First-principles data

## cubic BP, W substituting for B (W_B), charge state +1, 2 unpaired electrons, free-carrier scattering neglected
r2SCAN + T-matrix and Boltzmann transport results
remark: this method missed its lab check on dopants that give free carriers; leaves out scattering by the defect's spin or reorientation; rough, as it's largely extrapolated to long waves
lattice part of the thermal conductivity at room temperature with 1 × 10²¹ defects per cm³: 26.1 W/(m·K)

## In-Ga-Zn oxide (amorphous, 3:1:2 metal atomic ratio), O atom (bonded to 1 In and 2 Ga; 2.84 Å from the defect) at interstitial H (charge +1; as a hydroxyl; nearest metals Zn at 2.2 Å, Ga at 2.5 Å, In at 2.6 Å, In at 2.9 Å and In at 2.9 Å)
r2SCAN results
remark: not checked against measurements; a learned potential made the glass; without the cell's charged background, about 0.2 eV higher per unit of positive charge; with the core hole its sign may differ
initial-state chemical shift of the O 1s binding energy from its mean in the defect-free film: 0.19 eV
defect-induced initial-state shift in the O 1s binding energy of the same atom: 0.06 eV

## beta-Si3N4 (P63/m), Nb on Si's site, net spin 0 μB at charge +1 and 1 μB at charge 0
r2SCAN results
remark: such values missed their lab check
reorganization energy in charge state +1, from the optimized geometry of charge state 0: 0.69 eV
S (q = +1, from the q = 0 geometry): 11
accepting-mode phonon energy ħΩ for charge state +1, along the +1/0 configuration coordinate: 51 meV
reorganization energy in charge state 0, from the optimized geometry of charge state +1: 0.68 eV
S (q = 0, from the q = +1 geometry): 11
accepting-mode phonon energy ħΩ for charge state 0, along the +1/0 configuration coordinate: 49 meV

## OH adsorbed on Si-terminated PtSi(011) (axes b < a < c)
r2SCAN+rVV10//rev-vdW-DF2 results
remark: the same calculation in rev-vdW-DF2 missed its lab check
formation energy relative to H2O(g) and H2(g): -1.70 eV

## low-density amorphous InGaZnO4 (4.75 g/cm³), In atom (bonded to 6 O; 2.81 Å from the defect) at interstitial H (charge -1; as a hydroxyl; nearest metals Zn at 2.4 Å, In at 2.7 Å, In at 2.8 Å, Zn at 2.9 Å and In at 2.9 Å)
r2SCAN results
remark: such values missed their lab check, which had only other elements; a learned potential made the glass; metals trap two of the electrons, and in HSE06 such forms are almost never as stable as charge +1; includes a lasting rearrangement of the glass
QCC C_Q for In-115: 45 MHz
quadrupolar asymmetry: 0.30

## the gas-phase ligand exchange MoOCl4 + Al(C2H5)3 → MoO(C2H5)Cl3 + Al(C2H5)2Cl
PBE0-D3(BJ)//ωB97X-D3(BJ) results
remark: not checked against measurements
Δ‡H at 298 K (singlet PES, referenced to separated reactants): -38.0 kJ mol⁻¹

## Si substituting for Al at the Σ3 (111)[1-10] symmetric tilt grain boundary in CsCl-type RhAl, one solute atom per 0.61 nm²
PBEsol results
remark: not checked against measurements
E_seg at the most stable segregation site, relative to a substitutional site in bulk RhAl (negative if bound): -0.61 eV

## AlSb (F-43m), inclusion of four hexagonally stacked layers on (111), both faces together, repeated every 57 Å
r2SCAN results
remark: not checked against measurements; a shift away from the gap comes only from the repetition
computed BGN: 0.049 eV
valence band edge shift with respect to the perfect crystal: 0.053 eV
conduction band minimum relative to that of the pristine bulk: 0.003 eV

## zinc-blende CdS (F-43m, cubic), Ti substituting for Cd (Ti_Cd)
r2SCAN with HSE06 band edges results
remark: such peaks were too low in GaN; this method missed its lab check on levels
emission peak energy for radiative hole capture in charge state +1: 0.71 eV

## CH3CH2CH* → CH3CH2C* + H* on the Mo/N-terminated β-Mo2N(001) surface
optB88-vdW//rev-vdW-DF2 results
remark: not checked against measurements
ΔE of reaction with adsorbates at infinite separation: -0.55 eV

## aqueous cleavage of the Sn-O bond of Sn(OH)3-OSn(OH)2CH3 (a cluster model of a tin-oxo resist) by HF2⁻, 3 extra explicit H2O, [etchant] = 1 M, incoming ligand coordinates to the metal first
PBE0-D3(BJ)/SMD//B3LYP-D4 results
remark: this method missed its lab check; another path, with a much lower barrier, may be taken instead; the metal has fewer neighbors than in many solids, so may react far more easily than its film; the metal may hold too few waters; ωB97M-V's barriers on metals are below measured ones; forms with a further bridge, which can be much lower, were left out
activation free energy at 25 °C (largest rise from the reactants or any earlier minimum): 36.2 kJ mol⁻¹
lg(k/s⁻¹) per bond from Eyring theory at 25 °C and c(etchant) = 1 mol/L: 6.5

## transfer of one hydrogen atom from Si2H6* to the surface, leaving SiH3SiH2*, on Ni/Si-terminated NiSi(111) with Si preadsorbed at an areal density of 2.6 nm⁻², slab cell with a surface area of 1.16 nm²
RPBE//rev-vdW-DF2 results
remark: it binds differently on the clean surface; the clean surface's value is doubtful
change in transition-state energy from the clean surface, with both energies relative to the gas: 0.45 eV

## the gas-phase dissociative ionization e⁻ + AlFCl2 → AlCl2 + F⁺ + 2 e⁻
B2GP-PLYP-D3(BJ)//ωB97X-D3(BJ) results
remark: not checked against measurements
E_th (thermochemical, 0 K): 23.92 eV

## reaction MoOCl4(g) + 2 Si2Cl6(g) + 5 H2(g) → MoSi2(s) + SiCl4(g) + SiCl3OH(g) + 9 HCl(g)
RPBE//rev-vdW-DF2 results
remark: this method missed its lab check, putting depositions too far uphill
electronic reaction energy ΔE_r: 1.73 eV
free energy of reaction, ΔG_r, at 200 °C and a partial pressure of 1 bar for each gas: -0.35 eV
free energy of reaction, ΔG_r, at 300 °C and a partial pressure of 1 bar for each gas: -0.79 eV
free energy of reaction, ΔG_r, at 400 °C and a partial pressure of 1 bar for each gas: -1.23 eV

## amorphous In-Ga-O with In:Ga = 1:1, O atom (bonded to 2 In and 1 Ga; 3.16 Å from the defect) at an O vacancy holding one H (charge +1; as H on metal; the missing O was bonded to 3 In; nearest metals In at 2.0 Å, In at 2.2 Å, In at 2.5 Å, Ga at 3.4 Å and In at 3.4 Å)
r2SCAN results
remark: not checked against measurements; a learned potential made the glass; without the cell's charged background, about 0.2 eV higher per unit of positive charge; with the core hole its sign may differ
initial-state chemical shift of the O 1s binding energy from its mean in the defect-free film: -0.41 eV
defect-induced initial-state shift in the O 1s binding energy of the same atom: 0.04 eV

## gas-phase dissociative ionization e⁻ + SiMe(NC4H8) → Si(NC4H8)⁺ + CH3 + 2 e⁻, ligand: pyrrolidino
B2GP-PLYP-D3(BJ)//ωB97X-D3(BJ) results
remark: not checked against measurements
E_th (thermochemical, 0 K): 9.20 eV

## amorphous In-Ga-Zn oxide (In:Ga:Zn = 4:2:3), O atom (of a hydroxyl; neighbours Zn at 1.98 Å (which has 4 O), Zn at 2.05 Å (4 O), Zn at 2.06 Å (4 O); H at 0.989 Å; 0.99 Å from the defect) at interstitial H (charge +1; as a hydroxyl; nearest metals Zn at 2.3 Å, Zn at 2.4 Å, Zn at 2.8 Å, In at 2.9 Å and Zn at 2.9 Å)
LAK with a full core hole on r2SCAN geometries results
remark: such values missed their lab check; a learned potential made the glass
O K-edge absorption onset shift relative to the same atom without the defect: 1.63 eV
shift of the intensity-weighted mean energy of the O K-edge absorption vs. the same atom with the defect absent: 0.82 eV

## polar orthorhombic (Pca21) HfO2 with Al on 12.5% of the cation sites and compensating vacancies on 3.12% of the O sites, with the dopants filling adjacent cation planes in turn, normal to the polar phase's a axis, stress-free, Hf28Al4O62 cell, single domain, axis 1 the long one and 3 along the polarization as counted from fluorite
LDA results
remark: not checked against measurements; uncertain, as one strain is very soft
d33: -9.4 pm/V
d31: -9.9 pm/V
d32: -2.6 pm/V
d15: -16.8 pm/V
d24: 6.6 pm/V

## a-SiO2 with 4.1 OH/nm², reaction O-SiHMe(OEt)* + H2O → O-SiHMe(OH)* + EtOH (co-reactant's ligand exchange; following O-H* + SiHMe(OEt)2 → O-SiHMe(OEt)* + EtOH; the grafted Si is bonded to one O of the surface), in-plane supercell area 1.45 nm²
transition-state theory on ωB97M-V//r2SCAN+rVV10 results
remark: r2SCAN+rVV10 missed its lab check on barriers; one patch of a glass that a learned potential made
lg(k/s⁻¹), adsorbed state → TS, at 300 °C: 2.6
lg(k/s⁻¹), adsorbed state → TS, at 400 °C: 3.9

## loss of Cl⁻ from TiCl3(OSiH3) on gas-phase electron attachment to leave neutral TiCl2(OSiH3)
CCSD(T)//ωB97X-D3(BJ) results
remark: not checked against measurements; some of this molecule's thresholds have a large triples correction
E_th (thermochemical, 0 K): 0.54 eV

## amorphous In-Zn-O with In:Zn = 2:1, O atom (neighbours Zn at 2.01 Å (which has 4 O), In at 2.11 Å (5 O), In at 2.20 Å (5 O), In at 2.32 Å (4 O); 3.29 Å from the defect) at an O vacancy (charge 0; the missing O was bonded to 3 In; nearest metals In at 1.4 Å, In at 2.1 Å, In at 2.4 Å, In at 3.3 Å and In at 3.3 Å)
r2SCAN results
remark: not checked against measurements; a learned potential made the glass; with the core hole its sign may differ
initial-state chemical shift of the O 1s binding energy from its mean in the defect-free film: 0.57 eV
defect-induced initial-state shift in the O 1s binding energy of the same atom: -0.15 eV

## monoclinic (P21/c) Hf0.5Zr0.5O2 with Gd on 6.25% of the cation sites and compensating vacancies on 1.56% of the O sites, clamped to the polar phase's (001) plane at +1% biaxial strain, in its own lowest orientation, one quasi-random Hf15Zr15Gd2O63 cell
r2SCAN+rVV10 results
average Born effective charge of Gd: 3.95 e
average Born effective charge of Hf: 5.13 e
average Born effective charge of Zr: 5.22 e
average Born effective charge of O: -2.59 e

## aqueous conversion of [WOF2(OH)(H2O)2] (distorted octahedral, doublet) to [WOF2(OH)(H2O)] (trigonal bipyramidal, doublet), equation balanced using liquid H2O
PBE0-D3(BJ)/SMD//B3LYP-D4 with no outer waters results
remark: not checked against measurements
standard Gibbs energy change at 25 °C: 1.8 kJ mol⁻¹

## vacancy-compensated Sr-doped Pca2₁ ZrO2, Sr on 6.25% of cation sites and vacancies on 3.12% of O sites, σ = 0, Zr30Sr2O62 SQS (one configuration), monodomain, direction 1 = longest axis, direction 3 = +P defined from the fluorite structure
r2SCAN results
remark: not checked against measurements
elastic constant C44: 80 GPa
elastic constant C55: 66 GPa
elastic constant C66: 93 GPa